Computed values

| Crystal | Space group | Case | Theory | Remark | Result |
|---|---|---|---|---|---|
| MnCo4Ga3 | Pmmm | - | optPBE-vdW | - | density of states within about 0.4 eV of the Fermi level 0.621 states/eV per atom; spin polarisation near the Fermi level 26.94 %; largest spin moment on one atom 3.065 μB |
| Sc4Sb3Se | Cmmm | neutral H interstitial, 32-atom cell | DFT (LDA) | - | density of states within about 0.4 eV of the Fermi level 0.323 states/eV per atom |
| Co3GaAl3 | R-3m | neutral cobalt monovacancy, supercell of 28 atoms | DFT-r2SCAN | - | density of states within about 0.4 eV of the Fermi level 0.402 states/eV per atom; spin polarisation near the Fermi level 14.97 %; net spin moment of the cell 2.666 μB; largest spin moment on one atom 0.493 μB |
| NaSrRu2O6 | Pmc21 | neutral strontium on the sodium site, supercell of 40 atoms | DFT-r2SCAN | - | density of states within about 0.4 eV of the Fermi level 0.209 states/eV per atom; net spin moment of the cell 19 μB; largest spin moment on one atom 1.407 μB |
| ScIr2NiB | P4/mmm | neutral nickel on the scandium site, supercell of 30 atoms | DFT-r2SCAN | doubtful | density of states within about 0.4 eV of the Fermi level 0.465 states/eV per atom; spin polarisation near the Fermi level -16.54 % |
| RuRh2 | P-3m1 | neutral ruthenium monovacancy, supercell of 27 atoms | DFT-PBEsol | - | density of states within about 0.4 eV of the Fermi level 1.157 states/eV per atom |
| TaW5Au2 | P-4m2 | - | DFT-PBEsol | - | density of states within about 0.4 eV of the Fermi level 0.800 states/eV per atom |
| Cu2Al3 | P-3m1 | - | DFT-r2SCAN | - | density of states within about 0.4 eV of the Fermi level 0.231 states/eV per atom |